DFT results

(001)-oriented polar orthorhombic Hf0.5Zr0.5O2 (space group Pca2_1) between short-circuited titanium-terminated TiN(111) electrodes, ordered-alloy film 8 cation planes thick, rock-salt TiN strained to match it, abrupt single-domain model, polarization from the cubic fluorite reference, top interface with Nb taking the metal sites of the electrode's first plane, P pointing away from the top interface; r2SCAN+rVV10 (remark: not checked against measurements; the film became distorted at an interface); E⊥ in the film (normal to the film plane, negative if opposing P): -3.5 MV/cm
a shorted capacitor of polar (Pca21) Hf0.5Zr0.5O2 (001) between W(110) electrodes, 8 cation planes thick, ordered alloy, bcc W strained to fit the film, abrupt single-domain model, polarization counted from cubic fluorite, with Mo in place of all the outermost cations and 1 O added for each outermost cation at its top interface, polarized toward the top interface; RPBE on r2SCAN+rVV10 geometries (remark: not checked against measurements); E⊥ in the film (normal to the film plane, negative if opposing P): 3.5 MV/cm
wurtzite-phase Al0.67Sc0.33N (0001) layer between two grounded Ti-terminated TiN (111) contacts, 8 cation planes thick, ordered alloy with zigzag chains of the rarer cation, rock-salt TiN strained to fit the film, abrupt single-domain model, with 1/3 H added for each outermost cation at its top interface, polarized away from the top interface; r2SCAN+rVV10 (remark: not checked against measurements; the electrode is strained by up to 5.6%); E⊥ in the film (normal to the film plane, negative if opposing P): 5.9 MV/cm